Crystal & Symmetry & Functional & C$_{11}$ [GPa] & C$_{12}$ [GPa] & C$_{13}$ [GPa] & C$_{33}$ [GPa] & C$_{44}$ [GPa] & C$_{66}$ [GPa] \\
\hline
Ca4ZnO5 & I4 & r2SCAN & 217 & 92.0 & 62.8 & 188 & 73.5 & 69.1 \\